Relaxed structures from a DFT study of Ruddlesden-Popper Sr4Zr3O10; (001) film at -2% biaxial strain

They can include metastable forms, forms that only their symmetry keeps from distorting, and reference structures, such as a clean host or a free molecule. Many lattices were held, and may come from another functional. Learned potentials proposed many of the starting structures, and made any amorphous part.

A crystal, started in the Ruddlesden–Popper n = 3 structure (Sr4Zr3O10), loosely relaxed in PBEsol while clamped as a (001) film:
{"group": "Pc", "cell": {"a": 15.048, "b": 5.683, "c": 5.683, "beta": 100.79}, "sites": [["O", "2a", 0.0158, 0.4456, 0.8154], ["O", "2a", 0.1418, 0.1934, 0.5571], ["O", "2a", 0.2663, 0.448, 0.9369], ["O", "2a", 0.2971, 0.053, 0.3469], ["O", "2a", 0.4241, 0.3004, 0.7288], ["O", "2a", 0.5777, 0.2041, 0.3044], ["O", "2a", 0.7079, 0.4443, 0.0466], ["O", "2a", 0.7325, 0.0546, 0.6693], ["O", "2a", 0.8605, 0.2988, 0.4333], ["O", "2a", 0.9872, 0.0569, 0.1898], ["Sr", "2a", 0.1408, 0.2503, 0.1009], ["Sr", "2a", 0.4141, 0.2599, 0.1824], ["Sr", "2a", 0.5877, 0.2409, 0.7688], ["Sr", "2a", 0.8611, 0.2574, 0.9287], ["Zr", "2a", 0.0013, 0.2478, 0.5065], ["Zr", "2a", 0.2836, 0.2492, 0.6428], ["Zr", "2a", 0.7184, 0.2493, 0.3544]]}

A crystal, started in the Ruddlesden–Popper n = 3 structure (Sr4Zr3O10), relaxed in PBEsol while clamped as a (001) film:
{"group": "P2_1/c", "cell": {"a": 15.011, "b": 5.683, "c": 5.683, "beta": 100.5}, "sites": [["O", "4e", 0.0185, 0.1991, 0.2079], ["O", "4e", 0.1405, 0.5622, 0.0842], ["O", "4e", 0.2643, 0.1991, 0.3257], ["O", "4e", 0.2968, 0.6985, 0.444], ["O", "4e", 0.4229, 0.0528, 0.6893], ["Sr", "4e", 0.14, 0.0015, 0.0378], ["Sr", "4e", 0.413, 0.0102, 0.2234], ["Zr", "2c", 0, 0, 0.5], ["Zr", "4e", 0.2823, 0.5012, 0.1357]]}

A crystal, started in the Ruddlesden–Popper n = 3 structure (Sr4Zr3O10), relaxed in r2SCAN+rVV10 while clamped as a (001) film:
{"group": "P2_1/c", "cell": {"a": 15.088, "b": 5.692, "c": 5.692, "beta": 100.52}, "sites": [["O", "4e", 0.017, 0.1984, 0.2066], ["O", "4e", 0.1404, 0.5576, 0.0824], ["O", "4e", 0.2655, 0.1989, 0.327], ["O", "4e", 0.295, 0.6982, 0.4442], ["O", "4e", 0.4228, 0.0474, 0.6937], ["Sr", "4e", 0.1399, 0.0011, 0.0407], ["Sr", "4e", 0.4131, 0.0093, 0.2206], ["Zr", "2c", 0, 0, 0.5], ["Zr", "4e", 0.282, 0.5013, 0.1361]]}

A crystal, started in the Ruddlesden–Popper n = 3 structure (Sr4Zr3O10), relaxed in LDA while clamped as a (001) film:
{"group": "P2_1/c", "cell": {"a": 14.887, "b": 5.634, "c": 5.634, "beta": 100.46}, "sites": [["O", "4e", 0.0191, 0.1975, 0.2066], ["O", "4e", 0.1405, 0.5642, 0.0846], ["O", "4e", 0.2638, 0.1975, 0.3234], ["O", "4e", 0.297, 0.6962, 0.4458], ["O", "4e", 0.4231, 0.0536, 0.6884], ["Sr", "4e", 0.1401, 0.0019, 0.0356], ["Sr", "4e", 0.4133, 0.0103, 0.2239], ["Zr", "2c", 0, 0, 0.5], ["Zr", "4e", 0.2822, 0.5014, 0.135]]}
